Simulation summary

## Zr2Co6B (Fm-3m), (100) surface, ending in half a plane of Co over Co4B
r2SCAN results
electron work function: 4.49 eV

## ZrBa5N4F2 (Amm2, #38), (010) facet, terminated by F over 2 Ba
r2SCAN results
remark: The ionisation energy lies outside the usual range, so it may be wrong
calculated surface electronic gap: 0.46 eV

## TiSiO4 (titanium orthosilicate) (F-43m, #216)
r2SCAN with HSE06 band edges results
remark: only lower bounds
EC − EF at the n-type dopability limit: -0.55 eV

## TiErSi (P4/nmm, #129), (001) facet, terminated by Er over Si
r2SCAN results
surface formation energy: 0.91 J/m2

## Sr2NbN3 (C2/c), Nb vacancy, in the growth that favours it most
r2SCAN with HSE06 band edges results
defect formation energy at the valence band maximum (q = -4): 14.26 eV
defect formation energy at the valence band maximum (q = -5): 17.04 eV

## ScY3O6 (Ia-3, #206), (111) facet, terminated by 3 O over 3 O and 3 O, from the bulk band edges
HSE06 results
VBM depth below vacuum: 6.89 eV

## LaSe2 (lanthanum diselenide) (P21/c, #14), lanthanum vacancy defect (Vac_La), under the most favorable growth conditions for the defect
r2SCAN+rVV10 with HSE06 band edges results
remark: further charges may be stable
defect formation energy at the valence band maximum (q = 0): 1.87 eV
defect formation energy at the valence band maximum (q = -1): 1.88 eV
defect formation energy at the valence band maximum (q = -2): 1.90 eV
defect formation energy at the valence band maximum (q = -3): 1.96 eV

## rhombohedral perovskite lanthanum aluminium oxide, nitrogen replacing oxygen complexed with nitrogen replacing oxygen (N_O–N_O)
r2SCAN results
lowest energy found relative to the nearest-neighbour configuration for defects 5.37 Å apart in charge state -2: -0.07 eV